First-principles data

Na4Cl3F (space group Pm-3m); GGA-PBEsol (remark: doubtful: the cell and its end members may not have kept one structure); alloy formation enthalpy from the Fm-3m parent compounds NaF and NaCl: 80.49 meV/atom
Na2ClF (space group P4/mmm); GGA-PBEsol; alloy formation enthalpy from the Fm-3m parent compounds NaF and NaCl: 127.8 meV/atom